{"compound": "Au1 F5 Pd1", "space_group": "No. 2", "method": "r2SCAN", "Pd 4d PDOS per atom integrated over occupied states": 8.2, "occupied Pd 4d band center relative to the valence band maximum [eV]": -2.06, "Au 5d PDOS per atom integrated over occupied states": 8.7, "occupied Au 5d band center relative to the valence band maximum [eV]": -4.26, "F 2p PDOS per atom integrated over occupied states": 5.6, "occupied F 2p band center relative to the valence band maximum [eV]": -4.50}
{"compound": "Ag2 Au1 K2", "space_group": "No. 71", "method": "r2SCAN", "ε′(633 nm)": -5.8, "imaginary part of the dielectric constant at a wavelength of 633 nm": 6.7}
{"compound": "Cu3 Gd2 S5 Tl1", "space_group": "No. 63", "method": "r2SCAN", "enthalpy of formation [eV/atom]": -1.25}
{"compound": "Ba4 F4 Fe1 Ga2 S6", "space_group": "No. 62", "method": "r2SCAN", "300 K effective density of valence-band states N_V [cm⁻³]": 1.2e+21, "energy separation to the next valence band of the same spin [eV]": 0.00, "ΔE to VB top of opposite spin [eV]": 0.93}